With HSE06+D3(BJ), we obtain for a Se vacancy with added 2 F near the interface of amorphous HfO2 on monolayer WSe2 (1.6 Å into the monolayer WSe2 from interface 1) (remark: one site in one model; this method missed its lab check) a Fermi contact coupling of 183W at the atom carrying the most spin, charge state -3 of 6.0 MHz.